GW (G0W0@r2SCAN) gives C2N2Se3 [Pnma] a calculated band gap of 3.90 eV.

MACE-MPA-0 (machine-learned potential) gives B20 cobalt monosilicide [P213] (uniaxial ε_[111] = +2%, ε⊥ = 0) an energy relative to the unstrained cell of 5.504 meV/atom and a uniaxial stress, positive in tension of 7.954 GPa.

r²SCAN predicts that Hf2PtNiSi4 [Pm] (+1.5% (001) biaxial strain) has a volume of 14.9 Å³ per atom.

r²SCAN predicts that Ti2CrIr2NiAl2 [P-4m2] (remark: doubtful; without LO-TO splitting) has a highest zone-center phonon of 362 cm⁻¹.

r2SCAN+rVV10 predicts that CsMnO2 [Fd-3m] has a volume of 19.4 Å³ per atom.

PBEsol+DMFT gives Ru2Co3Ag3 [Pmm2] a largest lasting moment of a d shell in the paramagnet of 1.077 μB, a largest instantaneous moment of a d shell of 1.733 μB and a mass enhancement of the quasiparticles of 2.308.

GGA-PBEsol predicts that Ti3TaCo4Si4 [Pmm2] has a calculated band gap of 0.00 eV.

r2SCAN+rVV10 predicts that Mo3VSe3Te5 [P3m1] (at 3 GPa) has a change in volume of -6.265 %.